We ran DFT-r2SCAN on Mg2Al2S3Te2 (P-3m1) (remark: doubtful: it includes the strain energy of another functional's geometry) and found that its heat of formation is -1.17 eV/atom.

When LaRh2Pt3 (#65) is calculated with DFT-HSE06, the heat of formation is -0.72 eV/atom.

When NbCu5 (#216) is calculated with DFT-PBEsol, the heat of formation is 0.10 eV/atom.

We ran HSE06+D3(BJ) on Ti2SSe2Te (#156) and found that its heat of formation is -1.24 eV/atom.

We ran DFT-r2SCAN on BAl4PSb4 (#160) and found that its heat of formation is -0.10 eV/atom.

When Nb4C3N (#42) is calculated with MACE-MPA-0 (machine-learned potential), the heat of formation is -0.39 eV/atom.

When Zr3S2Se4 (P3m1) is calculated with optB88-vdW (remark: doubtful: it includes the strain energy of another functional's geometry), the heat of formation is -1.53 eV/atom.

When IrCuAl6 (#123) is calculated with DFT-HSE06 (remark: doubtful: it includes the strain energy of another functional's geometry), the heat of formation is -0.30 eV/atom.

We ran DFT-r2SCAN on SrAlPdGe2 (I-4m2) and found that its heat of formation is -0.63 eV/atom.

We ran RPA@r2SCAN on YZrN2 (#123) and found that its heat of formation is -1.85 eV/atom.

When TiMnRu2 (#123) is calculated with optB86b-vdW (remark: doubtful: it includes the strain energy of another functional's geometry), the heat of formation is -0.34 eV/atom.

We ran WC on Ga3AlPBiAs2 (#6) (remark: doubtful: it includes the strain energy of another functional's geometry) and found that its heat of formation is -0.23 eV/atom.

When WPtCu (#129) is calculated with DFT-r2SCAN, the heat of formation is -0.15 eV/atom.

When Se2PtS6 (#12) is calculated with DFT (LDA) (remark: doubtful: it includes the strain energy of another functional's geometry), the heat of formation is -0.11 eV/atom.

We ran PET-OMat-S (machine-learned potential) on In6As5Sb (P-4m2) and found that its heat of formation is -0.21 eV/atom.

We ran r2SCAN+rVV10 on ZrNiSi (#12) and found that its heat of formation is -0.85 eV/atom.

We ran SevenNet-l3i5 (machine-learned potential) on In4AlP4As (#44) and found that its heat of formation is -0.29 eV/atom.

When ZrPtAg2 (#63) is calculated with DFT-PBEsol, the heat of formation is -0.40 eV/atom.

When KYSeTe (R3m) is calculated with DFT (LDA), the heat of formation is -1.70 eV/atom.

When ScCuTe2 (#113) is calculated with GAM, the heat of formation is -0.37 eV/atom.

We ran PET-MAD-S 1.6 (machine-learned potential) on In3GaAlAs5 (#160) and found that its heat of formation is -0.41 eV/atom.

When Zr2FeIn (#123) is calculated with PET-OMat-S (machine-learned potential), the heat of formation is -0.23 eV/atom.

When GeBiF5 (C2/c) is calculated with vdW-DF3-opt1 (remark: doubtful: it includes the strain energy of another functional's geometry), the heat of formation is -2.28 eV/atom.

When ScRh2Pt (P4/mmm) is calculated with DFT-PBEsol, the heat of formation is -0.77 eV/atom.

We ran DFT-r2SCAN on Rb2LiAgThO4 (#8) and found that its heat of formation is -2.15 eV/atom.

We ran DFT-r2SCAN on Ag2Pt5 (I4/mmm) and found that its heat of formation is -0.01 eV/atom.

We ran RPA@r2SCAN on WAu4 (#166) and found that its heat of formation is 0.22 eV/atom.

When AuSnSb (#31) is calculated with DFT-PBEsol, the heat of formation is -0.14 eV/atom.

When TiRuNiAl (P4mm) is calculated with DFT-HSE06 (remark: doubtful: it includes the strain energy of another functional's geometry), the heat of formation is -0.81 eV/atom.

When Rb2ZrClI5 (I4mm) is calculated with DFT-HSE06, the heat of formation is -1.56 eV/atom.

We ran DFT (LDA) on PbZn2Te3 (#44) and found that its heat of formation is -0.26 eV/atom.

We ran DFT-PBEsol on Ca3AgMg2 (#123) and found that its heat of formation is -0.15 eV/atom.